DFT results

Within DFT (r2SCAN), Y3AgGa [Cmcm, #63] is found to have a d ln μ/d ln V of the magnetic moment μ of -0.63 and a modulus of hydrostatic compression of 60.7 GPa.

Within DFT (r2SCAN), Mn2GaAl [Pmmm, #47] is found to have a d ln μ/d ln V of the magnetic moment μ of 0.85 and a modulus of hydrostatic compression of 100 GPa.